Formula  Symmetry  Case  Theory  Result
HfZr2N  P63/mmc, no. 194  fixed Zr2TiN cell  r²SCAN  density of states N(E) averaged over approximately E_F ± 0.2 eV 0.759 states/eV per atom
InCu3  Pm-3m, no. 221  fixed Ag3In cell  HSE06  density of states N(E) averaged over approximately E_F ± 0.2 eV 0.268 states/eV per atom; avg. Fermi velocity v_F 13.17 10⁵ m/s
CuCo2Nb  Fm-3m, no. 225  +0.75% equibiaxial strain in (001)  AM05  density of states N(E) averaged over approximately E_F ± 0.2 eV 0.376 states/eV per atom; avg. Fermi velocity v_F 3.504 10⁵ m/s; strain energy per atom 0.607 meV/atom; average in-plane stress (tensile positive) 1.012 GPa
Co2RuFeZr2Sc2  I4mm, no. 107  +1.2% equibiaxial strain in (001)  r²SCAN  density of states N(E) averaged over approximately E_F ± 0.2 eV 0.378 states/eV per atom; strain energy per atom 4.774 meV/atom; average in-plane stress (tensile positive) 3.964 GPa
GaHgSSe  R3m, no. 160  -  r²SCAN+D4  density of states N(E) averaged over approximately E_F ± 0.2 eV 0.552 states/eV per atom
ZrNbCSn  P-3m1, no. 164  -  SG4  density of states N(E) averaged over approximately E_F ± 0.2 eV 0.389 states/eV per atom
Al5Mg  P1, no. 1  -  PBEsol  density of states N(E) averaged over approximately E_F ± 0.2 eV 0.401 states/eV per atom; unscreened plasma energy averaged over polarisation directions 10.10 eV; ρ_0λ averaged over transport directions 6.375 10⁻¹⁶ Ω m²
L12 TaRh3  Pm-3m  -  WC  density of states N(E) averaged over approximately E_F ± 0.2 eV 0.529 states/eV per atom; avg. Fermi velocity v_F 5.306 10⁵ m/s